First-principles data

vdW-DF-C09 predicts that PdPt5Ga2 (space group I4/mmm) (remark: doubtful: it includes the strain energy of another functional's geometry) has an alloy formation enthalpy from the Pm-3m parent compounds Pt3Ga and Pd3Ga of -1.884 meV/atom.
WC gives Ga2 Pd5 Pt1 (space group I4/mmm, #139) (remark: doubtful: it includes the strain energy of another functional's geometry) an alloy formation enthalpy from the Pm-3m parent compounds Pt3Ga and Pd3Ga of -3.143 meV/atom.